DFT results

When a self-supporting film (orientation (100), thickness 3.07 nm) of NiSi (nickel monosilicide) [Pnma] (48 atomic layers thick, terminated on each side by Si 0.87 Å above the next Ni plane before relaxation, current in the [010] direction at 300 K) is calculated with r²SCAN (remark: not checked against measurements), the width-normalized ballistic conductance is 19.7 G₀/nm, the conductance per unit cross-section in the ballistic limit is 0.497 ×10¹⁵ S/m², the ballistic conductance per area normalized to the bulk value is 0.878 and the ratio of electrical conductivity to that of the bulk for a common constant relaxation time is 0.626.

When a self-supporting film (orientation (111), thickness 1.84 nm) of CoSi2 (cobalt disilicide) [Fm-3m] (18 atomic planes, both sides ending in Si 0.77 Å above the adjacent Co plane as cut, ordered N overlayer adsorbed on the upper side at 8.2 atoms nm⁻², current in the [10-1] direction at 300 K) is calculated with RPBE on rescaled r²SCAN geometries (remark: not checked against measurements), the width-normalized ballistic conductance is 15.1 G₀/nm, the conductance per unit cross-section in the ballistic limit is 0.626 ×10¹⁵ S/m², the ballistic conductance per area normalized to the bulk value is 0.799, the ratio of electrical conductivity to that of the bulk for a common constant relaxation time is 0.597 and the ballistic conductance ratio G/G_clean (same crystallographic direction) is 0.786.

When a self-supporting film (orientation (010), thickness 0.41 nm) of TiSi2 (titanium disilicide) [Fddd] (a < b < c, 6 atomic layers thick, both surfaces Si-terminated, cut 0.72 Å above the next Ti plane, T = 300 K, transport along [100]) is calculated with r²SCAN (remark: not checked against measurements; partly reconstructed from the ideal cut; very sensitive to the Fermi level), the width-normalised ballistic conductance for a chemical potential shift of -0.2 eV is 1.47 G₀/nm, the width-normalised ballistic conductance for a chemical potential shift of -0.1 eV is 1.23 G₀/nm, the width-normalised ballistic conductance for a chemical potential shift of +0.1 eV is 2.08 G₀/nm and the width-normalised ballistic conductance for a chemical potential shift of +0.2 eV is 2.91 G₀/nm.

We ran GGA-PBEsol on a free-standing 0.4 nm thick (110) film of CoAl [Pm-3m] (2 atomic layers, 300 K, current along [001]) (remark: not checked against measurements; functionals differ widely on its moments) and found that its width-normalised ballistic conductance for a chemical potential shift of -0.2 eV is 8.36 G₀/nm, its width-normalised ballistic conductance for a chemical potential shift of -0.1 eV is 8.24 G₀/nm, its width-normalised ballistic conductance for a chemical potential shift of +0.1 eV is 8.06 G₀/nm and its width-normalised ballistic conductance for a chemical potential shift of +0.2 eV is 7.52 G₀/nm.

When a self-supporting film (orientation (0001), thickness 0.48 nm) of MoP (molybdenum phosphide) [P-6m2] (3 atomic layers thick, P-terminated top and bottom, current in the [1-100] direction at 300 K) is calculated with r²SCAN (remark: not checked against measurements; a lower magnetic state may have been missed), the width-normalised ballistic conductance for a chemical potential shift of -0.2 eV is 8.14 G₀/nm, the width-normalised ballistic conductance for a chemical potential shift of -0.1 eV is 7.98 G₀/nm, the width-normalised ballistic conductance for a chemical potential shift of +0.1 eV is 8.06 G₀/nm and the width-normalised ballistic conductance for a chemical potential shift of +0.2 eV is 8.18 G₀/nm.

When a self-supporting film (orientation (100), thickness 0.45 nm) of IrAl [Pm-3m] (3 atomic layers thick, Al-terminated top and bottom, current in the [010] direction at 300 K) is calculated with RPBE on rescaled r²SCAN geometries (remark: not checked against measurements), the width-normalized ballistic conductance is 6.16 G₀/nm, the conductance per unit cross-section in the ballistic limit is 1.05 ×10¹⁵ S/m², the ballistic conductance per area normalized to the bulk value is 3.04 and the ratio of electrical conductivity to that of the bulk for a common constant relaxation time is 1.97.

We ran PBEsol + non-self-consistent spin-orbit coupling on rescaled r²SCAN geometries on a free-standing 0.66 nm thick (100) film of TaP [I41md] (4 atomic layers, 300 K, current along [010]) (remark: not checked against measurements) and found that its width-normalized ballistic conductance is 3.12 G₀/nm, its conductance per unit cross-section in the ballistic limit is 0.366 ×10¹⁵ S/m², its ballistic conductance per area normalized to the bulk value is 10.2 and its ratio of electrical conductivity to that of the bulk for a common constant relaxation time is 6.72.

When a free-standing 1.36 nm thick (110) film of Ir [Fm-3m] (10 atomic layers, 300 K, current along [1-10]) is calculated with r²SCAN (remark: not checked against measurements), the width-normalized ballistic conductance is 27.0 G₀/nm, the conductance per unit cross-section in the ballistic limit is 1.54 ×10¹⁵ S/m², the ballistic conductance per area normalized to the bulk value is 0.766 and the ratio of electrical conductivity to that of the bulk for a common constant relaxation time is 0.524.

We ran r²SCAN on a self-supporting film (orientation (110), thickness 1.12 nm) of Mo (molybdenum) [Im-3m] (5 atomic layers thick, top surface covered by an ordered hydrogen overlayer at 7.1 atoms nm⁻², T = 300 K, current ∥ [1-1-1]) (remark: not checked against measurements) and found that its width-normalised ballistic conductance for a chemical potential shift of -0.2 eV is 15.3 G₀/nm, its width-normalised ballistic conductance for a chemical potential shift of -0.1 eV is 15.8 G₀/nm, its width-normalised ballistic conductance for a chemical potential shift of +0.1 eV is 17.9 G₀/nm and its width-normalised ballistic conductance for a chemical potential shift of +0.2 eV is 19.5 G₀/nm.

We ran PBEsol on rescaled r²SCAN geometries on a self-supporting film (orientation (100), thickness 0.64 nm) of TiN (titanium nitride) [Fm-3m] (3 atomic layers thick, top surface covered by an ordered nitrogen overlayer at 5.6 atoms nm⁻², T = 300 K, current ∥ [001]) (remark: not checked against measurements) and found that its width-normalized ballistic conductance is 6.96 G₀/nm, its conductance per unit cross-section in the ballistic limit is 0.855 ×10¹⁵ S/m², its ballistic conductance per area normalized to the bulk value is 0.755, its ratio of electrical conductivity to that of the bulk for a common constant relaxation time is 0.575 and its ballistic conductance ratio G/G_clean (same crystallographic direction) is 0.789.

We ran RPBE on rescaled r²SCAN geometries on a self-supporting film (orientation (110), thickness 0.72 nm) of Al3Sc (scandium trialuminide) [Pm-3m] (5 atomic layers thick, Al-terminated top and bottom, top side covered with 4.2 ordered N adatoms per nm², current in the [001] direction at 300 K) (remark: not checked against measurements) and found that its width-normalized ballistic conductance is 4.32 G₀/nm, its conductance per unit cross-section in the ballistic limit is 0.458 ×10¹⁵ S/m², its ballistic conductance per area normalized to the bulk value is 0.798, its ratio of electrical conductivity to that of the bulk for a common constant relaxation time is 0.430 and its ballistic conductance ratio G/G_clean (same crystallographic direction) is 0.591.

We ran RPBE on rescaled r²SCAN geometries on a self-supporting film (orientation (110), thickness 0.68 nm) of MoSi2 (molybdenum disilicide) [I4/mmm] ([1-1-1] transport, 3 ML slab, 300 K) (remark: not checked against measurements) and found that its width-normalized ballistic conductance is 5.36 G₀/nm, its conductance per unit cross-section in the ballistic limit is 0.606 ×10¹⁵ S/m², its ballistic conductance per area normalized to the bulk value is 4.17 and its ratio of electrical conductivity to that of the bulk for a common constant relaxation time is 2.71.

When a free-standing 0.69 nm thick (111) film of Al [Fm-3m] (3 atomic layers, with 7.3 H atoms/nm² adsorbed in an ordered layer on the top face, 300 K, current along [1-21]) is calculated with PBEsol on rescaled r²SCAN geometries (remark: not checked against measurements), the width-normalized ballistic conductance is 8.10 G₀/nm, the conductance per unit cross-section in the ballistic limit is 0.902 ×10¹⁵ S/m², the ballistic conductance per area normalized to the bulk value is 0.601, the ratio of electrical conductivity to that of the bulk for a common constant relaxation time is 0.379 and the ballistic conductance ratio G/G_clean (same crystallographic direction) is 0.712.

When a self-supporting film (orientation (11-20), thickness 1.75 nm) of WC (tungsten carbide) [P-6m2] ([0001] transport, 12 ML slab, 300 K) is calculated with PBEsol + non-self-consistent spin-orbit coupling on rescaled r²SCAN geometries (remark: not checked against measurements; functionals differ widely on its moments), the width-normalized ballistic conductance is 8.16 G₀/nm, the conductance per unit cross-section in the ballistic limit is 0.363 ×10¹⁵ S/m², the ballistic conductance per area normalized to the bulk value is 1.52 and the ratio of electrical conductivity to that of the bulk for a common constant relaxation time is 1.06.

When a self-supporting film (orientation (11-20), thickness 0.32 nm) of Pd2Si (palladium silicide) [P-62m] (5 atomic planes, asymmetric terminations, upper surface ending in Pd and cut 0.44 Å above the next Pd plane, 300 K, current parallel to [1-100]) is calculated with PBEsol on rescaled r²SCAN geometries (remark: not checked against measurements), the width-normalised ballistic conductance for a chemical potential shift of -0.2 eV is 1.61 G₀/nm, the width-normalised ballistic conductance for a chemical potential shift of -0.1 eV is 1.55 G₀/nm, the width-normalised ballistic conductance for a chemical potential shift of +0.1 eV is 2.25 G₀/nm and the width-normalised ballistic conductance for a chemical potential shift of +0.2 eV is 2.65 G₀/nm.

When a self-supporting film (orientation (0001), thickness 1.07 nm) of Ru (ruthenium) [P63/mmc] (5 atomic layers thick, top surface covered by an ordered oxygen overlayer at 7.9 atoms nm⁻², T = 300 K, current ∥ [1-100]) is calculated with PBEsol on rescaled r²SCAN geometries (remark: not checked against measurements), the width-normalized ballistic conductance is 18.7 G₀/nm, the conductance per unit cross-section in the ballistic limit is 1.37 ×10¹⁵ S/m², the ballistic conductance per area normalized to the bulk value is 0.963, the ratio of electrical conductivity to that of the bulk for a common constant relaxation time is 0.673 and the ballistic conductance ratio G/G_clean (same crystallographic direction) is 0.766.

We ran PBEsol on rescaled r²SCAN geometries on a free-standing 1.9 nm thick (110) film of RuAl [Pm-3m] (9 atomic layers, 300 K, current along [1-10]) (remark: not checked against measurements; functionals differ widely on its moments) and found that its width-normalized ballistic conductance is 22.9 G₀/nm, its conductance per unit cross-section in the ballistic limit is 0.937 ×10¹⁵ S/m², its ballistic conductance per area normalized to the bulk value is 0.684 and its ratio of electrical conductivity to that of the bulk for a common constant relaxation time is 0.538.

When a self-supporting film (orientation (110), thickness 3.04 nm) of NiAl (nickel monoaluminide) [Pm-3m] ([1-10] transport, 15 ML slab, 300 K) is calculated with PBEsol on rescaled r²SCAN geometries (remark: not checked against measurements), the width-normalized ballistic conductance is 35.6 G₀/nm, the conductance per unit cross-section in the ballistic limit is 0.908 ×10¹⁵ S/m², the ballistic conductance per area normalized to the bulk value is 0.880 and the ratio of electrical conductivity to that of the bulk for a common constant relaxation time is 0.798.

We ran PBEsol + non-self-consistent spin-orbit coupling on rescaled r²SCAN geometries on a self-supporting film (orientation (111), thickness 0.24 nm) of Au (gold) [Fm-3m] (1 ML, T = 300 K, I ∥ [1-21]) (remark: not checked against measurements) and found that its width-normalized ballistic conductance is 2.90 G₀/nm, its conductance per unit cross-section in the ballistic limit is 0.952 ×10¹⁵ S/m², its ballistic conductance per area normalized to the bulk value is 1.08 and its ratio of electrical conductivity to that of the bulk for a common constant relaxation time is 1.31.

When a self-supporting film (orientation (110), thickness 1.17 nm) of Ta (tantalum) [Im-3m] (5 atomic layers thick, top surface covered by an ordered nitrogen overlayer at 6.5 atoms nm⁻², T = 300 K, current ∥ [1-1-1]) is calculated with RPBE on rescaled r²SCAN geometries (remark: not checked against measurements), the width-normalised ballistic conductance for a chemical potential shift of -0.2 eV is 15.9 G₀/nm, the width-normalised ballistic conductance for a chemical potential shift of -0.1 eV is 15.3 G₀/nm, the width-normalised ballistic conductance for a chemical potential shift of +0.1 eV is 14.6 G₀/nm and the width-normalised ballistic conductance for a chemical potential shift of +0.2 eV is 14.5 G₀/nm.

When a free-standing 0.63 nm thick (110) film of RhAl [Pm-3m] (3 atomic layers, with 8 Cl atoms/nm² adsorbed in an ordered layer on the top face, 300 K, current along [1-10]) is calculated with RPBE on rescaled r²SCAN geometries (remark: not checked against measurements; the adsorbed atoms are so close that they probably repel and overlap), the width-normalised ballistic conductance for a chemical potential shift of -0.2 eV is 2.41 G₀/nm, the width-normalised ballistic conductance for a chemical potential shift of -0.1 eV is 3.00 G₀/nm, the width-normalised ballistic conductance for a chemical potential shift of +0.1 eV is 3.03 G₀/nm and the width-normalised ballistic conductance for a chemical potential shift of +0.2 eV is 2.65 G₀/nm.

We ran PBEsol + non-self-consistent spin-orbit coupling on a self-supporting film (orientation (111), thickness 4.98 nm) of Pt (platinum) [Fm-3m] ([1-21] transport, 22 ML slab, 300 K) (remark: not checked against measurements) and found that its width-normalised ballistic conductance for a chemical potential shift of -0.2 eV is 104 G₀/nm, its width-normalised ballistic conductance for a chemical potential shift of -0.1 eV is 105 G₀/nm, its width-normalised ballistic conductance for a chemical potential shift of +0.1 eV is 83.0 G₀/nm and its width-normalised ballistic conductance for a chemical potential shift of +0.2 eV is 74.2 G₀/nm.

We ran r²SCAN on a self-supporting film (orientation (110), thickness 0.67 nm) of W (tungsten) [Im-3m] (3 atomic layers thick, top surface covered by an ordered fluorine overlayer at 7 atoms nm⁻², T = 300 K, current ∥ [1-1-1]) (remark: not checked against measurements) and found that its width-normalised ballistic conductance for a chemical potential shift of -0.2 eV is 10.1 G₀/nm, its width-normalised ballistic conductance for a chemical potential shift of -0.1 eV is 8.34 G₀/nm, its width-normalised ballistic conductance for a chemical potential shift of +0.1 eV is 7.49 G₀/nm and its width-normalised ballistic conductance for a chemical potential shift of +0.2 eV is 8.36 G₀/nm.

When a self-supporting film (orientation (111), thickness 0.66 nm) of Rh (rhodium metal) [Fm-3m] (3 atomic layers thick, top surface covered by an ordered fluorine overlayer at 8 atoms nm⁻², T = 300 K, current ∥ [10-1]) is calculated with r²SCAN (remark: not checked against measurements), the width-normalised ballistic conductance for a chemical potential shift of -0.2 eV is 14.4 G₀/nm, the width-normalised ballistic conductance for a chemical potential shift of -0.1 eV is 14.5 G₀/nm, the width-normalised ballistic conductance for a chemical potential shift of +0.1 eV is 12.2 G₀/nm and the width-normalised ballistic conductance for a chemical potential shift of +0.2 eV is 12.7 G₀/nm.

We ran RPBE on rescaled r²SCAN geometries on a free-standing 0.45 nm thick (100) film of NiSi2 [Fm-3m] (3 atomic layers, both faces Si-terminated, 300 K, current along [001]) (remark: not checked against measurements) and found that its width-normalized ballistic conductance is 8.82 G₀/nm, its conductance per unit cross-section in the ballistic limit is 1.50 ×10¹⁵ S/m², its ballistic conductance per area normalized to the bulk value is 2.63 and its ratio of electrical conductivity to that of the bulk for a common constant relaxation time is 3.31.

We ran PBEsol on rescaled r²SCAN geometries on a self-supporting film (orientation (110), thickness 3.11 nm) of CuAl2 (copper dialuminide) [I4/mcm] (29 atomic planes thick, aluminum outermost on each side, initially 1.35 Å from the aluminum plane beneath, conduction along [1-1-1] at 300 K) (remark: not checked against measurements) and found that its width-normalised ballistic conductance for a chemical potential shift of -0.2 eV is 31.4 G₀/nm, its width-normalised ballistic conductance for a chemical potential shift of -0.1 eV is 33.0 G₀/nm, its width-normalised ballistic conductance for a chemical potential shift of +0.1 eV is 31.9 G₀/nm and its width-normalised ballistic conductance for a chemical potential shift of +0.2 eV is 29.9 G₀/nm.

We ran PBEsol + non-self-consistent spin-orbit coupling on rescaled r²SCAN geometries on a self-supporting film (orientation (100), thickness 0.43 nm) of Mo2N (dimolybdenum nitride) [I41/amd] ([010] transport, 2 ML slab, 300 K) (remark: not checked against measurements) and found that its width-normalized ballistic conductance is 6.16 G₀/nm, its conductance per unit cross-section in the ballistic limit is 1.13 ×10¹⁵ S/m², its ballistic conductance per area normalized to the bulk value is 1.20 and its ratio of electrical conductivity to that of the bulk for a common constant relaxation time is 1.02.

When a self-supporting film (orientation (100), thickness 2.99 nm) of Nb (niobium) [Im-3m] ([011] transport, 18 ML slab, 300 K) is calculated with PBEsol on rescaled r²SCAN geometries (remark: not checked against measurements), the width-normalized ballistic conductance is 51.6 G₀/nm, the conductance per unit cross-section in the ballistic limit is 1.35 ×10¹⁵ S/m², the ballistic conductance per area normalized to the bulk value is 0.707 and the ratio of electrical conductivity to that of the bulk for a common constant relaxation time is 0.601.

We ran RPBE on rescaled r²SCAN geometries on a self-supporting film (orientation (100), thickness 0.24 nm) of PtAl [P213] (at 300 K, transport along the better-conducting in-plane <100> axis, 2 atomic layers thick, two Al/Pt surfaces each cut 0.92 Å above the adjacent Al/Pt layer) (remark: not checked against measurements) and found that its width-normalised ballistic conductance for a chemical potential shift of -0.2 eV is 3.96 G₀/nm, its width-normalised ballistic conductance for a chemical potential shift of -0.1 eV is 4.09 G₀/nm, its width-normalised ballistic conductance for a chemical potential shift of +0.1 eV is 3.53 G₀/nm and its width-normalised ballistic conductance for a chemical potential shift of +0.2 eV is 3.36 G₀/nm.

When a self-supporting film (orientation (010), thickness 1.08 nm) of PtSi (platinum silicide) [Pnma] ([100] transport, 6 ML slab, 300 K) is calculated with PBEsol on rescaled r²SCAN geometries (remark: not checked against measurements), the width-normalised ballistic conductance for a chemical potential shift of -0.2 eV is 5.30 G₀/nm, the width-normalised ballistic conductance for a chemical potential shift of -0.1 eV is 5.28 G₀/nm, the width-normalised ballistic conductance for a chemical potential shift of +0.1 eV is 5.71 G₀/nm and the width-normalised ballistic conductance for a chemical potential shift of +0.2 eV is 4.97 G₀/nm.